Within r2SCAN meta-GGA, (111) cleavage with Mn replacing Cu atoms at the fracture plane in Cu (Fm-3m) (manganese sheet concentration 6.03/nm², equivalent to 1 in every 3 primitive planar cells, neutral supercell, split at an interlayer distance of 2.06 Å) is found to have a maximum local magnetic moment at a rigid opening of 0.25 Å of 3.79 μ_B, a maximum local magnetic moment at a rigid opening of 0.45 Å of 3.82 μ_B, a maximum local magnetic moment at a rigid opening of 0.49 Å of 3.83 μ_B, a maximum local magnetic moment at a rigid opening of 0.65 Å of 3.84 μ_B, a maximum local magnetic moment at a rigid opening of 0.9 Å of 3.86 μ_B and a maximum local magnetic moment at a rigid opening of 1.4 Å of 3.88 μ_B. A freestanding [110]-oriented nanowire, 0.42 nm in diameter, of TaN (Fm-3m) (4 atoms per unit cell, composition Ta2N2) was studied in r2SCAN meta-GGA (remark: magnetic here, unlike the bulk, perhaps spuriously; another spin state competes; another spin state is nearly tied, and may conduct very differently), where its largest local magnetic moment on any atom equals 0.34 μ_B, its algebraically smallest magnetic moment on any atom (largest moment defined as positive) equals 0.02 μ_B and its net magnetic moment per 4-atom cell (sum of atomic moments) equals 0.72 μ_B. A free-standing 1.18 nm diameter [2-1-10] nanowire of NbSi2 (P6222) (36 atoms per repeat, as Nb12Si24) was studied in PBEsol on rescaled r²SCAN geometries (remark: partly reconstructed from the ideal cut; functionals differ widely on its moments; its moments gain little, and may vanish with more k-points), where its largest local magnetic moment on any atom equals 0.08 μ_B, its algebraically smallest magnetic moment on any atom (largest moment defined as positive) equals -0.02 μ_B and its net magnetic moment per 36-atom cell (sum of atomic moments) equals 0.11 μ_B. A freestanding [111]-oriented nanowire, 0.77 nm in diameter, of ScAl (Pm-3m) (14 atoms per unit cell, composition Al7Sc7) was studied in RPBE on rescaled r²SCAN geometries (remark: partly reconstructed from the ideal cut), where its largest local magnetic moment on any atom equals 0.40 μ_B, its algebraically smallest magnetic moment on any atom (largest moment defined as positive) equals -0.35 μ_B and its net magnetic moment per 14-atom cell (sum of atomic moments) equals 0.16 μ_B.